Cs3ThNp2Se6 (C2/m); r²SCAN+rVV10; DOS(E_F): 0.33 per eV per atom
AgAu5Zn6 (Cmmm); DFT-r2SCAN; DOS(E_F): 0.23 per eV per atom